## gas-phase reaction Mo(EtCp)(CO)2(NO) → Mo(EtCp)(CO)(NO) + CO
r2SCAN-D4//PBE0-D3(BJ) results
remark: this method missed its lab check
bond strength as the dissociation enthalpy at T = 298 K: 236.3 kJ mol⁻¹

## a-Si$_{2}$N$_{2}$O, one H2 molecule, at one cell's limiting aperture, a ring window of 7 Si, 5 N and 2 O atoms, centered 1.96 Å from the closest atom of the undeformed glass, nearest contact H–O 1.99 Å
r2SCAN+rVV10 results
remark: a learned potential made the glass
length of the activated jump: 2.6 angstrom
maximum net displacement of a glass atom in the jump over the barrier: 0.2 angstrom
hopping barrier for that one jump from its shallower minimum, using coarser settings: 0.47 eV
diffusion barrier of that individual hop from its more stable site, with coarser settings: 0.54 eV